First-principles data

Compound & Case & Functional & Remark & Inter-sample standard deviation of the lowest formation energy plus the long-range migration barrier, charge state +1 [eV] \\
\hline
H_i in a-In-Ga-Zn-O (In:Ga:Zn = 4:1:1) & E$_{F}$ at the CBM, referenced to ½H$_{2}$ & HSE06 (relaxed in HSE06) & a learned potential made the glass; the activation energy is too high, to judge by measurements & 0.11 \\